With N12, we obtain for a neutral missing Zn atom (5-fold site) in Y2Zn5Si [P21/m, #11] (simulation box of 32 atoms) a DOS near EF (about ±0.4 eV) of 0.419 states/eV per atom.
Calculations on Ca substituting for Cr in C11b Cr2Al [I4/mmm] (1 in 18) with TASK yield a DOS near EF (about ±0.4 eV) of 0.700 states/eV per atom.
With r²SCAN, we obtain for Sb substituting for Si (4-fold site) in IrNiSi4 [R-3m] (1 in 16) a DOS near EF (about ±0.4 eV) of 0.233 states/eV per atom.
With r²SCAN, we obtain for SrCaPd2CuGe3 [P1, #1] a DOS near EF (about ±0.4 eV) of 0.507 states/eV per atom and a formation energy referenced to the Amm2 phases of Ca2Pd2CuGe3 and Sr2Pd2CuGe3 of 6.228 meV atom⁻¹.
Calculations on SnPtTe4 [P2/m] with GGA-PBEsol yield a DOS near EF (about ±0.4 eV) of 0.403 states/eV per atom and a formation energy referenced to the P-3m1 phases of PtTe2 and SnTe2 of -0.788 meV atom⁻¹.
With GGA-PBEsol, we obtain for La5GeSe4 [I4/m] a DOS near EF (about ±0.4 eV) of 0.491 states/eV per atom.
Calculations on Zr3W3Al2C4 [P3m1] with r²SCAN+SOC yield a DOS near EF (about ±0.4 eV) of 0.402 states/eV per atom.
Calculations on a neutral missing Au atom in AuAgIn4 [P4/mmm, #123] (simulation box of 24 atoms) with HSE yield a DOS near EF (about ±0.4 eV) of 0.331 states/eV per atom.
Calculations on substitutional W on the Zr site in ZrNi4P2 [P42/mnm, #136] (substitution level 1/4) with rev-vdW-DF2 yield a DOS near EF (about ±0.4 eV) of 0.696 states/eV per atom.
Calculations on a neutral missing Al atom (14-fold site) in Ti2Co4Al3 [P-3m1, #164] (simulation box of 36 atoms) with GGA-PBEsol yield a DOS near EF (about ±0.4 eV) of 0.690 states/eV per atom, a total magnetization of the cell of 0.000 μ_B and a maximum atom-resolved spin moment of 0.000 μ_B.
Calculations on Mg2Pt2ZnIn [P-4m2, #115] with vdW-DF-cx (remark: doubtful) yield a DOS near EF (about ±0.4 eV) of 0.397 states/eV per atom.
With LDA, we obtain for substitutional Cd on the Ru site in marcasite-type ruthenium dinitride (substitution level 1/8) a DOS near EF (about ±0.4 eV) of 0.430 states/eV per atom.
Calculations on TaCuGe [Pnma, #62] with r²SCAN yield a DOS near EF (about ±0.4 eV) of 0.209 states/eV per atom.
With r²SCAN, we obtain for a neutral missing Rh atom in RhPt2Zn4 [I4/mmm, #139] (simulation box of 28 atoms) a DOS near EF (about ±0.4 eV) of 0.331 states/eV per atom.
With HSE, we obtain for Sc14Hf14Ir19Pd2 [P1, #1] (near configuration) a DOS near EF (about ±0.4 eV) of 0.255 states/eV per atom.
Calculations on Ag26Ge [Fm-3m, #225] with LDA yield a DOS near EF (about ±0.4 eV) of 0.281 states/eV per atom.